{"formula": "Hg3Zn3Se4Te2", "sg": "P3m1", "xc": "Stillinger-Weber (force field)", "cell volume per atom [Å3/atom]": 27.0}
{"formula": "HfO2", "sg": "P42/nmc", "case": "shear strain of +3% between the [001] and [110] directions", "xc": "hybrid DFT (HSE06)", "calculated energy band gap [eV]": 6.40, "measured": "unstrained HfO2 (amorphous): band gap 5.7 eV (electron energy loss spectroscopy)"}
{"formula": "LiSc2OsO6", "sg": "P21/c", "xc": "SevenNet-0 (machine-learned potential)", "lowest zone-centre optic mode frequency (negative when imaginary) [cm^-1]": 34.55}
{"formula": "C10H6Br2AgI4N2", "sg": "P-1", "case": "at 3 GPa", "xc": "HSE06+D3(BJ)", "cell volume per atom [Å3/atom]": 15.2}
{"formula": "CaWO4", "sg": "R-3m", "xc": "M06-SX", "calculated minimum direct band gap [eV]": 4.390}
{"formula": "Sr2CoGe", "sg": "R3m", "xc": "hybrid DFT (HSE06)", "cell volume per atom [Å3/atom]": 30.7}
{"formula": "Cu7Fe", "sg": "Fm-3m", "xc": "DFT (PBEsol)", "remark": "not the ground state", "cell volume per atom [Å3/atom]": 11.4}
{"formula": "ZrSnSi2O8", "sg": "I-4", "xc": "DFT (PBEsol)", "remark": "doubtful", "reciprocal of the direction-averaged inverse hole effective mass [m_e]": 1.524}
{"formula": "BeZnSeTe", "sg": "R3m", "xc": "hybrid DFT (HSE06)", "cell volume per atom [Å3/atom]": 22.7}
{"formula": "Sc5GaAs6", "sg": "P4/mmm", "xc": "PET-OMAD-S (machine-learned potential)", "G_VRH [GPa]": 42.40, "polycrystalline Young's modulus (Hill) [GPa]": 108.8, "C11 [GPa]": 149.5, "C12 [GPa]": 83.61, "C13 [GPa]": 29.73, "C33 [GPa]": 170.5}
{"formula": "YPt2Pb", "sg": "P63/mmc", "xc": "DFT (LDA)", "DOS near E_F (about ±0.2 eV) [states/eV per atom]": 0.520}
{"formula": "Mn5AlSi4", "sg": "P4/mmm", "xc": "DFT (r2SCAN)", "DOS near E_F (about ±0.2 eV) [states/eV per atom]": 0.422, "largest atomic spin magnetic moment [Bohr magnetons]": 2.673}
{"formula": "rock-salt LuBi", "sg": "Fm-3m", "case": "-1% uniaxial strain along [001]", "xc": "DFT (PBEsol)", "DOS near E_F (about ±0.2 eV) [states/eV per atom]": 0.153, "average v_F [10⁵ m/s]": 7.715, "E(ε) − E(0) [meV/atom]": 1.513, "uniaxial stress (tension positive) [GPa]": -1.588}
{"formula": "Hf2FeN", "sg": "P63/mmc", "case": "fixed Hf2GaN cell", "xc": "DFT (PBEsol)", "net spin moment [Bohr magnetons per atom]": 0.25}
{"formula": "CuAl6", "sg": "I4/mmm", "xc": "DFT (PBEsol)", "DOS near E_F (about ±0.2 eV) [states/eV per atom]": 0.359}
{"formula": "C7H5BrSe2", "sg": "P21", "xc": "rVV10", "electron effective mass [m_e]": 2.08}